Calculated properties

Calculations on the KMgF₃(110) [Pm3̄m]/CsF(100) [Fm3̄m] interface, fit 2 with r²SCAN+rVV10 yield a separation work of 0.394 J m-2, a shortest interfacial contact distance of 1.94 Å and an interfacial dipole shift of 1.67 eV. Calculations on the KZnF₃(100) [Pm3̄m]/CaF₂(110) [Fm3̄m] interface, fit 2 with r²SCAN+rVV10 yield a separation work of 0.793 J m-2, a shortest interfacial contact distance of 2.04 Å and an interfacial dipole shift of 0.995 eV. Calculations on the RuO₂(110) [P4₂/mnm]/PdTe(101̄0) [P6₃/mmc] interface, fit 2 with r²SCAN+rVV10 yield a separation work of 0.850 J m-2, a shortest interfacial contact distance of 1.97 Å and a work function difference (film minus the substrate) of 0.536 eV. Calculations on the Zr₃AlN(001) [Cmcm]/GaN(112̄0) [P6₃mc] interface with r²SCAN+rVV10 (remark: this method failed a lab check: work of separation) yield a separation work of 2.61 J m-2. Calculations on Fm-3m KBr(100) on I4/mmm Ca4Bi2O(001), fit 2 with r²SCAN+rVV10 yield a separation work of 0.403 J m-2, a shortest interfacial contact distance of 2.98 Å and an interfacial dipole shift of -1.69 eV. With r²SCAN+rVV10, we obtain for Fm-3m TiN(100) on P21/m MoTe2(001) a separation work of 0.893 J m-2, a shortest interfacial contact distance of 2.82 Å and a work function difference (film minus the substrate) of -1.91 eV. Calculations on the GaAs(110) [F4̄3m]/OsP₂(101) [Pnnm] interface, fit 2 with r²SCAN+rVV10 yield a separation work of 1.51 J m-2, a shortest interfacial contact distance of 2.33 Å and an interfacial dipole shift of -0.407 eV. Calculations on the CdF₂(110) [Fm3̄m]/Gd₂O₃(110) [Ia3̄] interface with r²SCAN+rVV10 yield a separation work of 2.25 J m-2, a shortest interfacial contact distance of 2.16 Å and an interfacial dipole shift of 0.908 eV. Calculations on the MgBr₂(0001) [P3̄m1]/ZrS₂(0001) [P3̄m1] interface with r²SCAN+rVV10 yield a separation work of 0.253 J m-2, a shortest interfacial contact distance of 3.74 Å and an interfacial dipole shift of -0.0324 eV. With r²SCAN+rVV10, we obtain for the BN(0001) [P6₃/mmc]/BAs(110) [F4̄3m] interface, fit 3 a separation work of 0.294 J m-2, a shortest interfacial contact distance of 3.39 Å and an interfacial dipole shift of -0.261 eV. With r²SCAN+rVV10, we obtain for Mo(110)/TaN-terminated Ta₂N(101̄1) (ε-Fe2N structure) an ideal work of separation (W_sep) of 3.71 J m-2, a W_ad (capped at 2γ_metal) of 3.71 J m-2, a θ_c of 84.2 ° and an interfacial separation of 1.67 Å. With r²SCAN+rVV10, we obtain for Fm-3m MgO(100) on P213 RuSi(100) a separation work of 0.879 J m-2, a shortest interfacial contact distance of 1.86 Å and an interfacial dipole shift of -1.92 eV. With r²SCAN+rVV10, we obtain for Fm-3m SrF2(110) on Fd-3m C(110), fit 2 a separation work of 0.328 J m-2, a shortest interfacial contact distance of 2.98 Å and an interfacial dipole shift of -0.266 eV. Calculations on the TiSe₂(0001) [P3̄m1]/ScAs(100) [Fm3̄m] interface with r²SCAN+rVV10 yield a separation work of 0.501 J m-2, a shortest interfacial contact distance of 2.98 Å and a work function difference (film minus the substrate) of 1.07 eV. With r²SCAN+rVV10, we obtain for Fm-3m CaSe(100) on Fm-3m GeTe(100), fit 2 a separation work of 0.402 J m-2, a shortest interfacial contact distance of 2.77 Å and an interfacial dipole shift of -0.563 eV. With r²SCAN+rVV10, we obtain for the Co₂FeAl(100) [Fm3̄m]/SrSnO₃(010) [Pnma] interface (remark: this method failed a lab check: work of separation) a separation work of 2.66 J m-2. Calculations on the NaI(100) [Fm3̄m]/KCl(100) [Fm3̄m] interface with r²SCAN+rVV10 yield a separation work of 0.364 J m-2, a shortest interfacial contact distance of 2.98 Å and an interfacial dipole shift of 1.36 eV. Calculations on the KF(100) [Fm3̄m]/SrN₂O₆(110) [Pa3̄] interface, fit 2 with r²SCAN+rVV10 yield a separation work of 0.316 J m-2, a shortest interfacial contact distance of 2.34 Å and an interfacial dipole shift of -1.21 eV. With r²SCAN+rVV10, we obtain for the SrTiO₃(100) [Pm3̄m]/Sr₂TiO₄(001) [I4/mmm] interface, fit 2 a separation work of 1.20 J m-2, a shortest interfacial contact distance of 1.84 Å and an interfacial dipole shift of 2.56 eV. With r²SCAN+rVV10, we obtain for the TaO₂(100) [P4₂/mnm]/MgO(100) [Fm3̄m] interface (remark: this method failed a lab check: work of separation) a separation work of 1.43 J m-2. Calculations on the LaS(100) [Fm3̄m]/TiN(100) [Fm3̄m] interface with r²SCAN+rVV10 yield a separation work of 1.17 J m-2, a shortest interfacial contact distance of 2.67 Å and a work function difference (film minus the substrate) of -0.779 eV. With r²SCAN+rVV10, we obtain for I4/mmm In(101) on R-3m Ba2NF(10-14) (remark: this method failed a lab check: work of separation) a separation work of 1.06 J m-2. Calculations on the CdS(100) [F4̄3m]/Al₄CO₄(010) [Cmc2₁] interface with r²SCAN+rVV10 yield a separation work of 1.25 J m-2, a shortest interfacial contact distance of 1.89 Å and an interfacial dipole shift of 0.743 eV. With r²SCAN+rVV10, we obtain for Fm-3m MgO(100) on Pmn21 AgCu2PS4(010) a separation work of 0.378 J m-2, a shortest interfacial contact distance of 2.76 Å and an interfacial dipole shift of -0.153 eV.